compound  symmetry  case  method  result
Fe₂PtNi₂  R-3m  -  EAM (force field)  min. optical phonon freq. at Γ (imag. as negative) 47.70 cm^-1
In2NP  R3m  -  LAK  calculated bandgap energy 0.00 eV
Hg7ZnSe3Te5  R3m  +2.25% biaxial strain in the (0001) plane  Stillinger-Weber (force field)  energy relative to the unstrained structure 7.435 meV/atom; ⟨σ∥⟩ (tension positive) 1.692 GPa
GeBi2Te4  R-3m  +2% biaxial strain in the (0001) plane, other dimensions held  LDA  harmonic mean of the directional hole effective masses 0.071 m0; energy relative to the unstrained structure 8.057 meV/atom; ⟨σ∥⟩ (tension positive) 1.973 GPa